DFT results

According to DFT-HSE06, LiBaZr2F11 in I4/m has an ε_inf of 2.42, a refractive index (RI) of 1.56, a Δn of 0.016, a below-bandgap Fresnel reflectance of 0.047 and an electronic polarisability of 14.4 Å³ per formula unit.
At the r2SCAN and r2SCAN+rVV10 level, AlAsCdSe in R3m (remark: signs depend on the cell's orientation) shows an electronic contribution to the Pockels coefficient r33 of -2.77 pm/V, an electronic contribution to the Pockels coefficient r22 of 1.76 pm/V, an electronic contribution to the Pockels coefficient r51 of 1.33 pm/V and an electronic contribution to the Pockels coefficient r13 of 1.41 pm/V.
According to DFT-r2SCAN, CuS2Y in P212121 has an effective LO phonon energy ħω_LO of 36 meV.
At the DFT-PBEsol level, As2CaCo2 in I4/mmm shows an intrinsic resistivity at 300 K of 24.0 uOhm cm.
At the r2SCAN and HSE06 level, F6PtSc in P-1 shows a maximum polar-mode LO frequency ωLO of 667 cm^-1.
According to r2SCAN with spin–orbit coupling, Ca2MgBi2 in Cmc21 (remark: The undoped crystal's own electrons and holes change the coefficient by 10 μV/K or more up to 10¹⁸ per cm³ at 300 K, up to 10¹⁹ at 600 K and up to 10¹⁹ at 900 K, and the second set's often at heavier doping and lower temperature too. Those values, of which some even have their sign reversed, hang on the gap, and on giving electrons and holes the same relaxation time. r2SCAN usually makes a gap too narrow. HSE06 gives these bands a gap of 0.20 eV) has an intrinsic Seebeck coefficient at room temperature with DOS scattering of 218 uV/K, an intrinsic Seebeck coefficient at 600 K with DOS scattering of 96 uV/K and an intrinsic Seebeck coefficient at 900 K with DOS scattering of 45 uV/K.
At the HSE06 with spin–orbit coupling level, CB electrons in BRbS2 in R-3c shows a maximum S²σ/τ at room temperature of 13 ×10¹⁰ W/(m K² s), a maximum S²σ/τ at 600 K of 15 ×10¹⁰ W/(m K² s) and a maximum S²σ/τ at 900 K of 16 ×10¹⁰ W/(m K² s).
At the DFT-r2SCAN level, ordered CuTe0.5S1.5 in Cc (remark: signs depend on the cell's orientation) shows an electronic contribution to the Pockels coefficient r33 of 0.20 pm/V, an electronic contribution to the Pockels coefficient r11 of -4.60 pm/V, an electronic contribution to the Pockels coefficient r62 of 1.74 pm/V, an electronic contribution to the Pockels coefficient r42 of 1.34 pm/V, an electronic contribution to the Pockels coefficient r31 of -1.30 pm/V and an electronic contribution to the Pockels coefficient r21 of 1.79 pm/V.
According to r2SCAN+rVV10, cesium tetrachloropalladate(II) in P4/mmm has a specific heat at constant volume at 298 K of 0.323 J g⁻¹ K⁻¹.
According to r2SCAN with spin–orbit coupling, CB electrons in Ga2O6SiSr in C2/c has a thermopower at 900 K for a doping level of 1e+18 cm⁻³ of -531 uV/K, a thermopower at 900 K for a doping level of 1e+19 cm⁻³ of -334 uV/K and a thermopower at 900 K for a doping level of 1e+20 cm⁻³ of -153 uV/K.
According to r2SCAN with spin–orbit coupling, Cu2HgSiTe2Se2 in C2 (remark: The undoped crystal's own electrons and holes change the coefficient by 10 μV/K or more up to 10¹⁹ per cm³ at 600 K and up to 10²⁰ at 900 K, and the second set's often at heavier doping and lower temperature too. Those values, of which some even have their sign reversed, hang on the gap, and on giving electrons and holes the same relaxation time. r2SCAN usually makes a gap too narrow. HSE06 gives these bands a gap of 0.76 eV) has a S (undoped, 300 K) of -197 uV/K, a S (undoped, 600 K) of -150 uV/K and a S (undoped, 900 K) of -133 uV/K.
According to DFT-r2SCAN, Li2MnS4Sn in Pc has an averaged Li self-IFC of 44 N/m, an averaged Mn self-IFC of 112 N/m, an averaged Sn self-IFC of 238 N/m and an averaged S self-IFC of 122 N/m.
At the DFT-r2SCAN level, beta-vanadyl phosphate shows a static dielectric constant of 10.9.
At the r2SCAN+rVV10 level, ZnMnAl4Se8 in P-4 (at 300 K) shows a 50% quantile of the κL-weighted phonon frequency distribution of 40 cm^-1 and a 90% quantile of the κL-weighted phonon frequency distribution of 84 cm^-1.
At the HSE06 with spin–orbit coupling level, holes in Ag3CuIn4Te8 in P-4 shows a thermopower at 900 K for a doping level of 1e+18 cm⁻³ of 504 uV/K, a thermopower at 900 K for a doping level of 1e+19 cm⁻³ of 400 uV/K, a thermopower at 900 K for a doping level of 1e+20 cm⁻³ of 212 uV/K and a thermopower at 900 K for a doping level of 1e+21 cm⁻³ of 83 uV/K.
At the r2SCAN and HSE06 level, Cu3Ga2O18Se6 in P21/c shows a maximum polar-mode LO frequency ωLO of 854 cm^-1.
According to DFT-r2SCAN, beryllium phosphide in P42/nmc (300 K) has a size of cubic forces relative to harmonic forces in per cent for classical thermal motion of 21, a Γ_4ph as a percentage of Γ_total for heat-carrying phonons of 7 and a percentage contribution of tunneling to thermal conductivity of 5.
According to r2SCAN with spin–orbit coupling, O7RhSbY2 in Imma has an intrinsic Seebeck coefficient at 900 K with DOS scattering of -417 uV/K.
At the DFT-r2SCAN level, Al3CuLa in I4mm shows a one-dimensional r.m.s. amplitude of vibration of lanthanum atoms at 0 K of 0.034 angstrom, a one-dimensional r.m.s. amplitude of vibration of copper atoms at 0 K of 0.045 angstrom and a one-dimensional r.m.s. amplitude of vibration of aluminum atoms at 0 K of 0.053 angstrom.
According to DFT-r2SCAN, Bi2IO4Pr in P4/mmm (600 K) has a 50% quantile of the κL-weighted phonon frequency distribution of 63 cm^-1 and a 90% quantile of the κL-weighted phonon frequency distribution of 286 cm^-1.
According to DFT-r2SCAN, Cs2Li2O4Ti in P-1 has a specific heat at constant volume at 298 K of 0.456 J g⁻¹ K⁻¹.
At the r2SCAN+U level, Cs2F6MnNa in I4/mmm (300 K) shows a size of cubic forces relative to harmonic forces in per cent for classical thermal motion of 25, a Γ_4ph as a percentage of Γ_total for heat-carrying phonons of 15 and a percentage contribution of tunneling to thermal conductivity of 13.
At the r2SCAN+rVV10 level, platinum ditelluride in P-3m1 (600 K) (remark: metallic, and in good metals electrons carry most of the heat; by r2SCAN, their part is 22 W/(m K) at 300 K; the lattice part leaves out scattering by electrons, so may be too high) shows a lattice component of thermal conductivity (κl) of 6.2 W/mK, a lattice contribution to thermal conductivity in the isotopically pure limit of 6.3 W/mK, a lattice thermal conductivity including grain-boundary scattering (100 nm grains) of 4.7 W/mK, a phonon thermal diffusivity of 3.8 mm²/s, a volumetric heat capacity at constant volume of 1.64 MJ/(m³ K) and a heat-capacity-weighted anharmonic phonon linewidth as a percentage of frequency of 1.2.
At the DFT-r2SCAN level, double perovskite IrLa2LiO6 shows a largest phonon frequency in the Brillouin zone of 687 cm^-1, a mean phonon frequency of 316 cm^-1, a Debye characteristic temperature from the first moment of the phonon spectrum of 607 K, a maximum phonon gap of 55 cm^-1, a zero-point vibrational energy (ZPVE) of 58.8 meV/atom and a specific heat at constant volume at 298 K of 0.349 J g⁻¹ K⁻¹.